Computed values

## Cu2Ga2Se3S [C2], interstitial H, in the growth that favours it most
r2SCAN with HSE06 band edges results
defect formation energy at mid-gap: 1.87 eV

## disilicon dinitride oxide [Cmc2_1], antisite N on the O sublattice (NO), growth conditions giving the lowest defect formation energy
r2SCAN with HSE06 band edges results
defect formation energy at mid-gap: 1.36 eV

## 2H-YCuO2 [P63/mmc], interstitial H, in the growth that favours it most
r2SCAN with HSE06 band edges results
defect formation energy at mid-gap: 1.71 eV

## AuGaS2 [Cc], F substituting for S (FS), Wyckoff site 4a, (x, y, z) = (0.17, 0.38, 0.18), atomic chemical potentials minimizing the defect formation energy
r2SCAN with HSE06 band edges results
remark: further charges may be stable
defect formation energy at mid-gap: 1.84 eV

## 2H-copper aluminum dioxide, H interstitial defect (H_i), growth conditions giving the lowest defect formation energy
r2SCAN with HSE06 band edges results
defect formation energy at mid-gap: 1.83 eV

## Sr4SeS3 [C2/m], S on Se's site, in the growth that favours it most
r2SCAN+rVV10 with HSE06 band edges results
defect formation energy at mid-gap: -0.01 eV

## WMoSe4 [P-6m2], Nb on W's site, in the growth that favours it most
r2SCAN+rVV10 with HSE06 band edges results
defect formation energy at mid-gap: -0.24 eV

## chalcopyrite-type CuPN2, Ag substituting for Cu (AgCu), in equilibrium with the competing phases the host would decompose into
r2SCAN with HSE06 band edges results
defect formation energy at mid-gap: 1.01 eV